Calculated properties

orthorhombic C$_{12}$H$_{14}$Ru [P2$_1$2$_1$2$_1$, no. 19], under an applied pressure of 1.5 GPa by HSE06+D3(BJ) → wavenumber of the lowest-lying optical phonon at the Brillouin zone centre (negative if imaginary) 38.09 cm-1
rhombohedral Sc$_2$InN [R$\bar{3}$m, no. 166] by SevenNet-0 (machine-learned potential) → wavenumber of the lowest-lying optical phonon at the Brillouin zone centre (negative if imaginary) 79.34 cm-1
tetragonal Ca$_2$Au$_3$As$_4$ [P4mm, no. 99] by MACE-MPA-0 (machine-learned potential) → wavenumber of the lowest-lying optical phonon at the Brillouin zone centre (negative if imaginary) -114.4 cm-1
NiAu5Ag2 [I4/mmm] by DFT (PBEsol) → wavenumber of the lowest-lying optical phonon at the Brillouin zone centre (negative if imaginary) 60.18 cm-1
Mg4PdCu3 [P4/mmm] by SevenNet-0 (machine-learned potential) → wavenumber of the lowest-lying optical phonon at the Brillouin zone centre (negative if imaginary) 56.86 cm-1
tetragonal TiSiC$_2$ [P$\bar{4}$m2, no. 115] by vdW-DF2 → wavenumber of the lowest-lying optical phonon at the Brillouin zone centre (negative if imaginary) 273.2 cm-1
orthorhombic ordered Si$_{0.5}$Ge$_{0.25}$Sn$_{0.25}$ [Pmm2, no. 25] by PET-OMAD-S (machine-learned potential) → wavenumber of the lowest-lying optical phonon at the Brillouin zone centre (negative if imaginary) 69.66 cm-1
rhombohedral ScHI$_2$ [R3m, no. 160] by rVV10 → wavenumber of the lowest-lying optical phonon at the Brillouin zone centre (negative if imaginary) 72.90 cm-1